First-principles data

Compound; System; Functional; Remark; Electric quadrupole coupling constant C_Q of the O-17 nucleus [MHz]
low-density amorphous structure of InGaZnO4 at 5.24 grams per cubic centimetre; O atom (bonded to 2 In and 1 Zn at 1.99 to 2.11 Å), undefected host, quenched structure no. 3; LAK on r²SCAN geometries; "such values missed their lab check; a learned potential made the glass"; 3.22
In-Ga-Zn oxide (amorphous, 2:1:1 metal atomic ratio); O atom (bonded to 1 In, 1 Ga and 1 Zn at 1.84 to 2.09 Å), undefected host, quenched structure no. 3; LAK on r²SCAN geometries; "such values missed their lab check; a learned potential made the glass"; 5.25